Simulation summary

Formula  Symmetry  Theory  r²SCAN energy gap without spin-orbit interaction [eV]  lab value
Au4PbP10  R3m  r2SCAN meta-GGA  0.33  -
C6H6ONBr  P21  r2SCAN meta-GGA  3.84  -
Y7ScO12  C2/c  r2SCAN meta-GGA  4.53  -
Li2MgZnF6  R3, rhombohedral  r2SCAN meta-GGA  6.60  -
C30H35N3O4  P1, triclinic  r2SCAN meta-GGA  3.52  -
CsSbO3  R-3, rhombohedral  r2SCAN meta-GGA  3.39  -
HfCl4  C2/c, monoclinic  r2SCAN meta-GGA  4.19  -
Ca(SCN)2  C2/c  r2SCAN meta-GGA  3.82  -
Ag3In2GaSe6  C2, monoclinic  r2SCAN meta-GGA  0.55  -
C13H11N3O2Os  P-1, triclinic  r2SCAN meta-GGA  2.30  -
SiO2  Cmce  r2SCAN meta-GGA  6.12  SiO2 (amorphous, fused silica): band gap = 9.0 eV (298 K)
CaSeO4  Cmce, orthorhombic  r2SCAN meta-GGA  4.56  -
Na3Ca2BiO6  Fddd, orthorhombic  r2SCAN meta-GGA  2.30  -
BaAg2GeSe2S2  Fmm2, orthorhombic  r2SCAN meta-GGA  0.68  -
KZnAsCl6  P312  r2SCAN meta-GGA  3.76  -
GeTaF7  P2_1/m, monoclinic  r2SCAN meta-GGA  4.88  -
AgInTiS3  Cmcm, orthorhombic  r2SCAN meta-GGA  0.07  -
Rb3NaAg2Bi2  Pm, monoclinic  r2SCAN meta-GGA  1.03  -
Sr4SnS5  I4, tetragonal  r2SCAN meta-GGA  2.18  -
Ba2Ag8Se7  Pmn2_1, orthorhombic  r2SCAN meta-GGA  0.84  -
KBeH3  P21/c  r2SCAN meta-GGA  4.63  -
NaBaBO3  C2/m, monoclinic  r2SCAN meta-GGA  4.47  -
SiH2  P21/m  r2SCAN meta-GGA  3.77  -
Na6PdP2  R-3m, rhombohedral  r2SCAN meta-GGA  0.54  -
RbTaI6  F-43m, cubic  r2SCAN meta-GGA  1.05  -
Cs5KF6  C2/m, monoclinic  r2SCAN meta-GGA  6.19  -
C14H18Cl2N2O2  P-1, triclinic  r2SCAN meta-GGA  3.11  -
C15H15BrO3  P2_1, monoclinic  r2SCAN meta-GGA  3.25  -
CuAu-ordered Ga2SbAs  -  r2SCAN meta-GGA  0.32  GaAs0.5Sb0.5 (alloy, F-43m): band gap = 0.81 eV
Be2SnSiP4  I-4, tetragonal  r2SCAN meta-GGA  1.17  -
C15H8O7S  P-1, triclinic  r2SCAN meta-GGA  1.54  -
ZrNb6Cl18  R-3, rhombohedral  r2SCAN meta-GGA  0.88  -